According to r²SCAN+rVV10 with HSE06 band edges, R-3m HgIn(01-12) on Fm-3m Rb2S(111), fit 2 (remark: this method failed a lab check: a barrier's change between two metals on one substrate) has an electron barrier of 1.07 eV and a hole barrier of 1.89 eV. According to r²SCAN+rVV10 with HSE06 band edges, Pnma PtGe(001) on F-43m ZnSe(100) (remark: this method failed a lab check: a barrier's change between two metals on one substrate) has an electron barrier of 1.07 eV and a hole barrier of 1.27 eV. At the r²SCAN+rVV10 with HSE06 band edges level, the hexagonal Hf₂S(101̄0)/monoclinic B₄C(010) interface (remark: this method failed a lab check: a barrier's change between two metals on one substrate) shows an electron barrier of 2.17 eV and a hole barrier of 1.61 eV. At the r²SCAN+rVV10 with HSE06 band edges level, the cubic Pt(111)/cubic Na₂S(111) interface (remark: this method failed a lab check: a barrier's change between two metals on one substrate) shows an electron barrier of 0.936 eV and a hole barrier of 2.65 eV.